Simulation summary

crystal & symmetry & system & theory & electron affinity (EA) [eV] \\
\hline
CsH2I & Pmmn & (010) surface, 11.1 Å film & r²SCAN & 0.7 \\
(11$\bar{2}$0) ordered CdS$_{0.4}$Se$_{0.6}$ surface & #160 & t$_{film}$ = 4.2 Å & vdW-DF3-opt2 & 4.1 \\
ordered WSe$_{0.5}$Te$_{1.5}$ & #10 & freestanding sheet, 2 layers thick & r2SCAN+rVV10 & 3.6 \\
RhBr$_3$ & #12 & freestanding sheet, 4 layers thick & HSE06+D3 & 4.4 \\